According to r2SCAN+U, a (111) slab of Cr5O12 (P213, no. 198) has a H2O adsorption energy at a metal or metalloid cation site of -1.46 eV.
At the r2SCAN+U level, a (11-6) slab of Ni17Rh2O20 (P-1, no. 2) (on: cation) shows a H2O adsorption energy at a metal or metalloid cation site of -1.17 eV, a NH3 adsorption energy at a metal or metalloid cation site of -1.67 eV and a relative energy of adsorption ΔEad(H2O) − ΔEad(NH3) at a surface metal or metalloid ion of 0.50 eV.
According to r2SCAN meta-GGA, the (0001) surface of CoGa5O9 (P-3) (remark: with the H2O split) has a H2O adsorption energy at a metal or metalloid cation site of -1.20 eV and a relative energy of adsorption ΔEad(H2O) − ΔEad(NH3) at a surface metal or metalloid ion of 0.19 eV.
According to r2SCAN+U, a (110) slab of mercury(II) molybdate (HgMoO4) (C2/c, no. 15) (on: cation) (remark: with the H2O split) has a H2O adsorption energy at a metal or metalloid cation site of -0.87 eV and a relative energy of adsorption ΔEad(H2O) − ΔEad(NH3) at a surface metal or metalloid ion of 0.36 eV.
At the r2SCAN meta-GGA level, the (0001) surface of Ag2HfTeO6 (P-31c) (on: cation) shows a H2O adsorption energy at a metal or metalloid cation site of -0.60 eV, a NH3 adsorption energy at a metal or metalloid cation site of -0.83 eV and a relative energy of adsorption ΔEad(H2O) − ΔEad(NH3) at a surface metal or metalloid ion of 0.24 eV.
According to r2SCAN meta-GGA, the (010) surface of CuMoO4-III (P-1) (on: cation) has a H2O adsorption energy at a metal or metalloid cation site of -0.64 eV, a NH3 adsorption energy at a metal or metalloid cation site of -0.77 eV and a relative energy of adsorption ΔEad(H2O) − ΔEad(NH3) at a surface metal or metalloid ion of 0.13 eV.
At the r2SCAN+U level, a (100) slab of γ′-vanadium pentoxide (Pnma, no. 62) (on: cation) shows a H2O adsorption energy at a metal or metalloid cation site of -0.80 eV.
According to r2SCAN+U, a (100) slab of Ti15SiO32 (I-4m2, no. 119) (on: cation) has a H2O adsorption energy at a metal or metalloid cation site of -0.94 eV, a NH3 adsorption energy at a metal or metalloid cation site of -1.16 eV and a relative energy of adsorption ΔEad(H2O) − ΔEad(NH3) at a surface metal or metalloid ion of 0.22 eV.
According to r2SCAN+U, the (11-2) surface of Cu3VO4 (C2/c) (on: cation) has a H2O adsorption energy at a metal or metalloid cation site of -0.92 eV, a NH3 adsorption energy at a metal or metalloid cation site of -1.35 eV and a relative energy of adsorption ΔEad(H2O) − ΔEad(NH3) at a surface metal or metalloid ion of 0.43 eV.
According to r2SCAN meta-GGA, a (021) slab of brookite titanium dioxide (Pbca, no. 61) has a H2O adsorption energy at a metal or metalloid cation site of -1.16 eV, a NH3 adsorption energy at a metal or metalloid cation site of -1.25 eV and a relative energy of adsorption ΔEad(H2O) − ΔEad(NH3) at a surface metal or metalloid ion of 0.09 eV.
According to r2SCAN meta-GGA, a (121) slab of InRhO3 (Pnma, no. 62) (on: cation) (remark: with the H2O split) has a H2O adsorption energy at a metal or metalloid cation site of -2.25 eV and a relative energy of adsorption ΔEad(CO) − ΔEad(H2O) at a surface metal or metalloid ion of 0.10 eV.
At the r2SCAN+U level, a (001) slab of tungsten trioxide (WO3) (P21/c, no. 14) (on: cation) shows a H2O adsorption energy at a metal or metalloid cation site of -0.89 eV, a NH3 adsorption energy at a metal or metalloid cation site of -1.41 eV and a relative energy of adsorption ΔEad(H2O) − ΔEad(NH3) at a surface metal or metalloid ion of 0.52 eV.
According to r2SCAN meta-GGA, a (101) slab of MnTi7O16 (Pmm2, no. 25) has a H2O adsorption energy at a metal or metalloid cation site of -0.96 eV, a NH3 adsorption energy at a metal or metalloid cation site of -1.46 eV and a relative energy of adsorption ΔEad(H2O) − ΔEad(NH3) at a surface metal or metalloid ion of 0.50 eV.
According to r2SCAN meta-GGA, a (010) slab of Ba2Ru7O18 (P-1, no. 2) (remark: with the H2O split) has a H2O adsorption energy at a metal or metalloid cation site of -1.56 eV and a relative energy of adsorption ΔEad(CO) − ΔEad(H2O) at a surface metal or metalloid ion of 0.36 eV.
According to r2SCAN+U, a (0001) slab of ilmenite-type zinc metatitanate (R-3, no. 148) (on: cation) has a H2O adsorption energy at a metal or metalloid cation site of -0.82 eV, a NH3 adsorption energy at a metal or metalloid cation site of -1.10 eV and a relative energy of adsorption ΔEad(H2O) − ΔEad(NH3) at a surface metal or metalloid ion of 0.27 eV.
At the r2SCAN+U level, the (001) surface of V5O12 (P-1) shows a H2O adsorption energy at a metal or metalloid cation site of -0.53 eV, a NH3 adsorption energy at a metal or metalloid cation site of -0.69 eV and a relative energy of adsorption ΔEad(H2O) − ΔEad(NH3) at a surface metal or metalloid ion of 0.16 eV.